- orthorhombic cadmium magnesium oxide Cd3Mg4O7 (space group Imm2), uniaxially strained by -1% along [010]: r²SCAN me* 0.28 m0
- MgCd2ZnTe4 (space group Pm): GLLB-SC me* 0.12 m0